Calculated properties

formula	space group	functional	result
InSb3Se6	P21/m	r2SCAN+rVV10	occupation n_5s per In atom 1.0; occupied In 5s band centre relative to the VBM -6.69 eV; occupation n_5p per In atom 1.6; occupation n_5s per Sb atom 1.9; occupied Sb 5s band centre relative to the VBM -8.93 eV; occupation n_5p per Sb atom 2.5
Fe19Th5P12	C2/m	r²SCAN	occupation n_3p per P atom 3.8; occupied P 3p band center relative to the Fermi level -4.84 eV
PbTl3Rb3Cl8	R-3m	r2SCAN+rVV10	occupation n_4p per Rb atom 6.0; occupied Rb 4p band centre relative to the VBM -9.05 eV; occupation n_6s per Tl atom 1.9; occupied Tl 6s band centre relative to the VBM -2.84 eV; occupation n_6p per Tl atom 0.7; occupation n_6s per Pb atom 2.0
ReRbO2F4	P-421m	r2SCAN+rVV10	occupation n_2p per F atom 5.6; occupied F 2p band centre relative to the VBM -2.33 eV
Sn3Cu2Ca3	C2/m	r²SCAN	occupation n_3d per Cu atom 9.8; occupied Cu 3d band center relative to the Fermi level -3.47 eV; occupation n_5s per Sn atom 1.7; occupied Sn 5s band center relative to the Fermi level -7.44 eV; occupation n_5p per Sn atom 3.6; occupied Sn 5p band center relative to the Fermi level -2.43 eV
C17H13NO	P-1	r2SCAN+rVV10	occupation n_2p per C atom 2.8; occupied C 2p band centre relative to the VBM -4.74 eV; occupation n_1s per H atom 0.7; occupied H 1s band centre relative to the VBM -5.52 eV; occupation n_2p per O atom 4.6; occupied O 2p band centre relative to the VBM -3.57 eV
PtIr3Ca2Ge4	P-4m2	r²SCAN	occupation n_5d per Ir atom 8.2; occupied Ir 5d band center relative to the Fermi level -3.09 eV; occupation n_5d per Pt atom 9.0; occupied Pt 5d band center relative to the Fermi level -4.20 eV; occupation n_4s per Ge atom 1.5; occupied Ge 4s band center relative to the Fermi level -9.51 eV
Pd2Y3	R-3	r²SCAN	occupation n_4d per Y atom 1.9; occupied Y 4d band center relative to the Fermi level -1.92 eV; occupation n_4d per Pd atom 9.3; occupied Pd 4d band center relative to the Fermi level -3.62 eV
K4MgU3O12	Im-3m	r²SCAN	occupation n_2p per O atom 4.7; occupied O 2p band centre relative to the VBM -1.78 eV
In4CoY	Pmma	r²SCAN	occupation n_4d per Y atom 2.1; occupied Y 4d band center relative to the Fermi level -2.46 eV; occupation n_3d per Co atom 8.0; occupied Co 3d band center relative to the Fermi level -1.84 eV; occupation n_5s per In atom 1.1; occupied In 5s band center relative to the Fermi level -6.20 eV
3R-GaCuO2	-	r²SCAN	occupation n_2p per O atom 5.0; occupied O 2p band centre relative to the VBM -4.91 eV
NbRhSr2O6	Fm-3m	r²SCAN	occupation n_4d per Rh atom 7.2; occupied Rh 4d band centre relative to the VBM -2.83 eV; occupation n_4d per Nb atom 2.7; occupied Nb 4d band centre relative to the VBM -5.29 eV; occupation n_2p per O atom 5.0; occupied O 2p band centre relative to the VBM -3.94 eV